{"compound": "Mo", "space_group": "No. 229", "system": "P–vacancy complex, vacancies in equilibrium, under 1 bar each of PH3 and H2, if no compound forms", "method": "RPBE on rescaled r2SCAN geometries", "remark": "not checked against measurements; beyond the dilute limit, so only a formal value", "log10 of the solubility in P atoms per host atom (100 °C)": -0.3, "log10 of the solubility in P atoms per host atom (400 °C)": 0.6, "log10 of the solubility in P atoms per host atom (800 °C)": 1.1}
{"compound": "TiSi2", "space_group": "No. 70", "system": "P interstitial (P_i), P takes a site of Si and pushes that atom out, under 1 bar of P2, if no compound forms", "method": "RPBE on rescaled r2SCAN geometries", "remark": "not checked against measurements; a lower, broken-up form of the interstitial isn't counted", "log10 of the solubility in P atoms per host atom (100 °C)": -26.3, "log10 of the solubility in P atoms per host atom (400 °C)": -16.4, "log10 of the solubility in P atoms per host atom (800 °C)": -11.7}
{"compound": "Al3Sc", "space_group": "No. 221", "system": "P interstitial (P_i), under 1 bar of P2, if no compound forms", "method": "r²SCAN", "remark": "not checked against measurements", "log10 of the solubility in P atoms per host atom (100 °C)": -17.2, "log10 of the solubility in P atoms per host atom (400 °C)": -11.5, "log10 of the solubility in P atoms per host atom (800 °C)": -8.8}
{"compound": "IrAl", "space_group": "No. 221", "system": "P interstitial (P_i), under 1 bar of P2, if no compound forms", "method": "RPBE on rescaled r2SCAN geometries", "remark": "not checked against measurements; the real crystal is probably full of vacancies, unlike this ideal one; the small cell strains the interstitial, raising its energy", "log10 of the solubility in P atoms per host atom (100 °C)": -77.1, "log10 of the solubility in P atoms per host atom (400 °C)": -44.7, "log10 of the solubility in P atoms per host atom (800 °C)": -29.6}
{"compound": "Cu", "space_group": "Fm-3m", "system": "interstitial P, under 1 bar of P2, if no compound forms", "method": "r2SCAN+rVV10 on rescaled r2SCAN geometries", "remark": "not checked against measurements", "log10 of the solubility in P atoms per host atom (100 °C)": -23.4, "log10 of the solubility in P atoms per host atom (400 °C)": -14.6, "log10 of the solubility in P atoms per host atom (800 °C)": -10.5}
{"compound": "W", "space_group": "No. 229", "system": "P interstitial (P_i), under 1 bar each of PH3 and H2, if no compound forms", "method": "r2SCAN+rVV10 on rescaled r2SCAN geometries", "remark": "not checked against measurements", "log10 of the solubility in P atoms per host atom (100 °C)": -76.2, "log10 of the solubility in P atoms per host atom (400 °C)": -41.9, "log10 of the solubility in P atoms per host atom (800 °C)": -25.9}
{"compound": "NiSi", "space_group": "No. 62", "system": "P interstitial (P_i), P takes a site of Ni and pushes that atom out, under 1 bar of P2, if no compound forms", "method": "r²SCAN", "remark": "not checked against measurements", "log10 of the solubility in P atoms per host atom (100 °C)": -29.9, "log10 of the solubility in P atoms per host atom (400 °C)": -18.8, "log10 of the solubility in P atoms per host atom (800 °C)": -13.6}
{"compound": "Ir", "space_group": "Fm-3m", "system": "P trapped at a vacancy, vacancies in equilibrium, under 1 bar each of PH3 and H2, if no compound forms", "method": "r²SCAN", "remark": "not checked against measurements", "log10 of the solubility in P atoms per host atom (100 °C)": -13.8, "log10 of the solubility in P atoms per host atom (400 °C)": -6.5, "log10 of the solubility in P atoms per host atom (800 °C)": -3.0}
{"compound": "RuAl", "space_group": "No. 221", "system": "P interstitial (P_i), under 1 bar each of PH3 and H2, if no compound forms", "method": "r²SCAN", "remark": "not checked against measurements", "log10 of the solubility in P atoms per host atom (100 °C)": -36.6, "log10 of the solubility in P atoms per host atom (400 °C)": -20.1, "log10 of the solubility in P atoms per host atom (800 °C)": -12.3}
{"compound": "Ru", "space_group": "No. 194", "system": "P interstitial (P_i), under 1 bar each of PH3 and H2, if no compound forms", "method": "r²SCAN", "remark": "not checked against measurements; the small cell strains the interstitial, raising its energy", "log10 of the solubility in P atoms per host atom (100 °C)": -44.5, "log10 of the solubility in P atoms per host atom (400 °C)": -24.6, "log10 of the solubility in P atoms per host atom (800 °C)": -15.2}